4Hb-TaSe2 (P63/mmc), Fe substituting for Ta (site 2 of 2), 1 in 12 / hybrid DFT (HSE06) / density of electronic states g(E) within roughly 0.4 eV on either side of the Fermi level 0.357 states/eV per atom
MnCr5Si2 (No. 115), neutral V_Cr center (site 1 of 2), 32-atom cell / r²SCAN+rVV10 (remark: doubtful) / density of electronic states g(E) within roughly 0.4 eV on either side of the Fermi level 0.684 states/eV per atom / spin polarization P close to the Fermi level 8.13 % / net μ_spin per cell 3.745 Bohr magnetons / maximum local spin moment 2.619 Bohr magnetons
Mn3Si (No. 59) / DFT (r2SCAN) (remark: doubtful: two programs disagree under PBEsol) / density of electronic states g(E) within roughly 0.4 eV on either side of the Fermi level 0.734 states/eV per atom / spin polarization P close to the Fermi level -4.89 % / maximum local spin moment 3.137 Bohr magnetons [observed: Mn3Si (DO3, Fm-3m): ordered moment 1.72 μB (for Mn, B site)]
HgCu2SiSe2Te2 (No. 42), In_Hg center, 1 in 4 / DFT (PBEsol) / density of electronic states g(E) within roughly 0.4 eV on either side of the Fermi level 0.109 states/eV per atom
Mg2Ga9Al (P4/mmm) / DFT (r2SCAN) / density of electronic states g(E) within roughly 0.4 eV on either side of the Fermi level 0.357 states/eV per atom
Ge3C2 (No. 44) / r²SCAN+D3(BJ)-ATM+SOC / density of electronic states g(E) within roughly 0.4 eV on either side of the Fermi level 0.050 states/eV per atom
GaIn5S8 (No. 82), neutral H_i center, 28-atom cell / r²SCAN+SOC / density of electronic states g(E) within roughly 0.4 eV on either side of the Fermi level 0.217 states/eV per atom
Ni4Mg3P4 (No. 12), Al_Ni center, 1 in 12 / DFT (r2SCAN) / density of electronic states g(E) within roughly 0.4 eV on either side of the Fermi level 0.356 states/eV per atom
Cu3Ni3Co4 (No. 156), Al_Co center (site 3 of 4), 25% Al / v2-sregTM / density of electronic states g(E) within roughly 0.4 eV on either side of the Fermi level 0.876 states/eV per atom / spin polarization P close to the Fermi level -46.71 % / net μ_spin per cell 5.699 Bohr magnetons / maximum local spin moment 1.767 Bohr magnetons
beta-AuTi3 (No. 223), Na_Au center, 1 in 8 / r²SCAN+D3(BJ)+SOC / density of electronic states g(E) within roughly 0.4 eV on either side of the Fermi level 1.012 states/eV per atom
Y3InO (P63/mmc), La substituting for Y, 16.7% La / HLE17 / density of electronic states g(E) within roughly 0.4 eV on either side of the Fermi level 1.055 states/eV per atom
TiNi (No. 62) / DFT (PBEsol) / density of electronic states g(E) within roughly 0.4 eV on either side of the Fermi level 0.980 states/eV per atom
In2CuPd5 (No. 55), Pt_Cu center, 1 in 4 / DFT (r2SCAN) / density of electronic states g(E) within roughly 0.4 eV on either side of the Fermi level 0.487 states/eV per atom
PtRhScY (No. 99) / r²SCAN+SOC / density of electronic states g(E) within roughly 0.4 eV on either side of the Fermi level 0.522 states/eV per atom
NiRu3Sc2 (No. 166) / vdW-DF-cx / density of electronic states g(E) within roughly 0.4 eV on either side of the Fermi level 0.859 states/eV per atom
ZrLaTe3 (No. 12), neutral V_Te center (3-fold site), 30-atom cell / DFT (PBEsol) / density of electronic states g(E) within roughly 0.4 eV on either side of the Fermi level 0.605 states/eV per atom